Computed values

- Ti2Nb2CN3 (P4mm, No. 99), P on the N site (site 3 of 3), site fraction 1/12: MACE-MPA-0 (machine-learned potential) substitution energy 1.9 eV
- SrCuMnTe3 (P2_1/m, No. 11): PBEsol+DMFT theoretical band gap 0.0 eV